First-principles data

Crystal	Method	Remark	Result
amorphous Si₀.₆₇La₀.₂₆Al₀.₀₇O₁.₈₃₅	r²SCAN+U with HSE06's shift	a learned potential made the glass	calculated Tauc band gap 6.407 eV; refractive index (633 nm) 1.654
amorphous Sb₀.₅₅Te₀.₄₅	r²SCAN with HSE06's shift	a learned potential made the glass; this method failed a lab check: Tauc gap, between like materials	calculated Tauc band gap 0.404 eV
amorphous Ge₀.₃₁Sb₀.₃Se₀.₃₄S₀.₀₅	r²SCAN with HSE06's shift	a learned potential made the glass; this method failed a lab check: Tauc gap, between like materials	calculated Tauc band gap 0.657 eV
amorphous Ge₀.₄₃As₀.₀₉Te₀.₂₅Se₀.₂₃	r²SCAN with HSE06's shift	a learned potential made the glass; this method failed a lab check: Tauc gap, between like materials	calculated Tauc band gap 0.613 eV
amorphous Ga₀.₀₉Te₀.₁Se₀.₈₁	r²SCAN with HSE06's shift	-	calculated Tauc band gap 1.204 eV; refractive index (1550 nm) 2.860
amorphous Sb₀.₁₅S₀.₈₅	r²SCAN with HSE06's shift	-	calculated Tauc band gap 2.158 eV; refractive index (1550 nm) 2.272
amorphous Al₀.₈₈La₀.₁₂O₁.₅	r²SCAN+U with HSE06's shift	a learned potential made the glass	calculated Tauc band gap 5.827 eV; refractive index (633 nm) 1.722
amorphous Si76La18Al6 oxynitride with 59% N	r²SCAN+U with HSE06's shift	a learned potential made the glass	calculated Tauc band gap 4.340 eV; refractive index (633 nm) 1.928